Q: What does HSE06 hybrid DFT give for Mg3Ga3N5 (space group R3m)?
A: The V/N is 11.8 Å³/atom.

Q: What does DFT (PBEsol) give for NbSc₄Sr₂Ba₃O₁₃ (space group P4/mmm)?
A: The heat of formation is -3.19 eV/atom.

Q: What does r2SCAN meta-GGA give for Ti3Ta5Ir8Cu3Si8 (space group Amm2)?
A: The ρ is 11.83 g/cm^3, the E_hull (compound itself excluded from the hull) is 131 meV atom⁻¹ and the cohesive energy per atom is 6.63 eV/atom.

Task: estimate the an optimally tuned hybrid with spin-orbit coupling result for ordered Mg₀.₈Cd₀.₂Te (space group I4̄).
Answer: calculated bandgap 3.68 eV

Q: What does HSE06 hybrid DFT give for CdRa₂O₃ (space group Immm)?
A: The calculated minimum direct energy gap is 1.81 eV and the calculated band gap including spin-orbit coupling is 1.55 eV.

Task: estimate the r2SCAN+rVV10 result for MoSn₃₁Se₃₂ (space group Cm).
Answer: V/N 26.9 Å³/atom

Q: What does HSE06 hybrid DFT give for Rb₈Al₈O₁₇ (space group P1)?
A: The calculated minimum direct energy gap is 5.61 eV and the calculated band gap including spin-orbit coupling is 5.58 eV.

Task: estimate the DD-r2SCANH with spin-orbit coupling result for KNaB2Te2O10 (space group Pna21).
Answer: calculated bandgap 6.15 eV